Computed values

Within r2SCAN, rhombohedral Pt3AgB (space group No. 166) is found to have a CIELAB lightness L* of 78, an a* of 4, a color parameter b* of 5 and a chroma C* of 6. Within r2SCAN, tetragonal ScRhGa5 (space group No. 123) is found to have a CIELAB lightness L* of 81, an a* of -2, a color parameter b* of 4 and a chroma C* of 5. hexagonal Y3Sc3ReTe2 (space group No. 189) was studied in r2SCAN, where its CIELAB lightness L* equals 76, its a* equals 0.00, its color parameter b* equals 7 and its chroma C* equals 7. Within r2SCAN, Ti2MnB2 (space group P4/mbm) is found to have a CIELAB lightness L* of 79, an a* of -2, a color parameter b* of -1 and a chroma C* of 3.